Calculated properties

1. Ca2BiVO6 (space group Cmc2_1): DFT-r2SCAN flatness of the equilibrium shape 1.145, mean surface energy of the equilibrium shape 0.72 J/m²
2. CaHf15O31 (space group P1): r2SCAN+rVV10 flatness of the equilibrium shape 1.06, share of the equilibrium shape on its main form of face 24 %
3. Zn3MnS4 (space group P3m1): r2SCAN+rVV10 flatness of the equilibrium shape 1, mean surface energy of the equilibrium shape 0.77 J/m²
4. CsTaB2O6 (space group Pmn2_1): DFT-r2SCAN flatness of the equilibrium shape 2.41, mean surface energy of the equilibrium shape 0.76 J/m²